Within LAK ΔSCF on r²SCAN geometries, an O atom (neighbours Ga at 1.86 Å (which has 4 O), In at 2.20 Å (6 O), In at 2.22 Å (5 O), In at 2.29 Å (5 O)) in amorphous InGaZnO4 with a low mass density of 5.53 g cm⁻³ (undefected host, quenched structure no. 1) (remark: not checked against measurements; a learned potential made the glass) is found to have a core-level O 1s binding-energy shift (relative to its element's mean in the defect-free film) of 0.40 eV.